First-principles data

Q: What does harmonic transition-state theory on rev-vdW-DF2 give for the reaction Si2H6* → 2 SiH3* on Si-terminated C54-TiSi2(111) precovered with 15.4 F per nm² (supercell area of 1.36 nm²) (remark: this method missed its lab check on clean surfaces' barriers; the surface itself rearranges; the layer rearranges into a lower form than its reference; it may split as it lands; the layer has a lower arrangement that the search missed; counts from the reactant's rearranged layer; the top may be too high, as its layer is in a higher form than the reactant's; may include a further rebuilding of the surface; only an estimate, as no saddle converged)?
A: The log10 of the forward rate constant in s⁻¹ (200 °C) is -19.2, the log10 of the forward rate constant in s⁻¹ (300 °C) is -13.5 and the log10 of the forward rate constant in s⁻¹ (400 °C) is -9.6.

Task: estimate the TASK result for an O vacancy with added Cl near the Si<sub>4</sub>O<sub>5</sub>N<sub>2</sub>/Si(001) interface (z = 0.3 Å into amorphous Si<sub>4</sub>O<sub>5</sub>N<sub>2</sub>, with z = 0 at interface 1) (remark: one site in one model; its depth differs with its charge; the same calculation in HSE06 missed its lab check).
Answer: transition level above valence band of Si (+1/0) 0.01 eV